Pd3Ni3Ag2AuGa6 (R3)
functional: r2SCAN meta-GGA
mass per unit volume: 9.464 g/cm3
mean distance to the closest neighbouring atom: 2.528 Å
unit-cell edge length a: 7.080 Å
length of lattice vector c: 16.08 Å
mean distance between the Ga site and its first-shell neighbors: 2.655 Å

LiCu2TaSeS3 (Ima2)
functional: HSE06 hybrid DFT
mass per unit volume: 4.228 g/cm3
mean distance to the closest neighbouring atom: 2.349 Å
unit-cell edge length a: 8.002 Å
b-axis lattice constant: 7.852 Å
length of lattice vector c: 12.25 Å

YLuLa2O6 (P-3m1)
functional: r2SCAN meta-GGA
mass per unit volume: 6.323 g/cm3
mean distance to the closest neighbouring atom: 2.311 Å
unit-cell edge length a: 3.821 Å
length of lattice vector c: 13.25 Å
mean bond length between the La site and its 5 nearest neighbours: 2.292 Å

Pb2W2S3Se5 (P3m1)
functional: r2SCAN+rVV10
mass per unit volume: 7.648 g/cm3
mean distance to the closest neighbouring atom: 2.612 Å
unit-cell edge length a: 3.611 Å
length of lattice vector c: 24.48 Å
mean bond length between the Pb site and its 6 nearest neighbours: 2.721 Å

Y2CrPt3Si4 (P-4m2)
functional: r2SCAN meta-GGA
mass per unit volume: 9.028 g/cm3
mean distance to the closest neighbouring atom: 2.567 Å
unit-cell edge length a: 4.079 Å
length of lattice vector c: 10.25 Å
mean bond length between the Cr site and its 4 nearest neighbours: 2.483 Å

Cd2ZnC10N4O8H14Cl4 (P-1)
functional: HSE06 hybrid DFT
mass per unit volume: 2.240 g/cm3
mean distance to the closest neighbouring atom: 1.313 Å
unit-cell edge length a: 6.661 Å
b-axis lattice constant: 8.315 Å
length of lattice vector c: 10.63 Å
mean bond length between the Zn site and its 4 nearest neighbours: 2.108 Å

Nb4Ni3Rh5 (Pm)
functional: r2SCAN meta-GGA
mass per unit volume: 10.21 g/cm3
mean distance to the closest neighbouring atom: 2.506 Å
unit-cell edge length a: 4.846 Å
b-axis lattice constant: 8.226 Å
length of lattice vector c: 4.912 Å
cell angle beta (conventional cell): 118.1 degrees

AgNCO (R3m)
functional: DFT (PBEsol)
mass per unit volume: 4.269 g/cm3
mean distance to the closest neighbouring atom: 1.486 Å
unit-cell edge length a: 3.644 Å
length of lattice vector c: 15.21 Å
mean bond length between the Ag site and its 6 nearest neighbours: 2.504 Å

Li3BiSe4 (I4/mmm)
functional: r2SCAN meta-GGA
mass per unit volume: 5.245 g/cm3
mean distance to the closest neighbouring atom: 2.739 Å
unit-cell edge length a: 5.604 Å
length of lattice vector c: 11.00 Å
mean bond length between the Se site and its 6 nearest neighbours: 2.785 Å

Pb3GeSn2 (P3m1)
functional: r2SCAN meta-GGA
mass per unit volume: 7.109 g/cm3
mean distance to the closest neighbouring atom: 2.816 Å
unit-cell edge length a: 4.656 Å
length of lattice vector c: 23.19 Å
mean bond length between the Pb site and its 4 nearest neighbours: 2.901 Å

Sc4SiSe2S (Cmmm)
functional: r2SCAN meta-GGA
mass per unit volume: 4.165 g/cm3
mean distance to the closest neighbouring atom: 2.679 Å

TiFeNiZn (F-43m)
functional: DFT (PBEsol)
mass per unit volume: 7.949 g/cm3
mean distance to the closest neighbouring atom: 2.491 Å
unit-cell edge length a: 5.752 Å
mean bond length between the Zn site and its 8 nearest neighbours: 2.491 Å

Mg4ZrNbFe2Rh8 (I4/mmm)
functional: DFT (PBEsol)
mass per unit volume: 8.649 g/cm3
mean distance to the closest neighbouring atom: 2.643 Å
unit-cell edge length a: 6.135 Å
length of lattice vector c: 12.41 Å
mean bond length between the Nb site and its 8 nearest neighbours: 2.666 Å

C4H7I2NTe2 (Cc)
functional: DFT (PBEsol)
mass per unit volume: 3.615 g/cm3
mean distance to the closest neighbouring atom: 1.487 Å
unit-cell edge length a: 17.41 Å
b-axis lattice constant: 6.262 Å
length of lattice vector c: 12.83 Å
cell angle beta (conventional cell): 130.6 degrees

Ga3In2N4Sb (Cm)
functional: r2SCAN meta-GGA
mass per unit volume: 6.515 g/cm3
mean distance to the closest neighbouring atom: 2.063 Å
unit-cell edge length a: 11.67 Å
b-axis lattice constant: 3.495 Å
length of lattice vector c: 8.859 Å
cell angle beta (conventional cell): 119.6 degrees

In2Ga3P4Sb (Cm)
functional: r2SCAN meta-GGA
mass per unit volume: 4.761 g/cm3
mean distance to the closest neighbouring atom: 2.427 Å
unit-cell edge length a: 13.40 Å
b-axis lattice constant: 4.075 Å
length of lattice vector c: 9.982 Å
cell angle beta (conventional cell): 118.9 degrees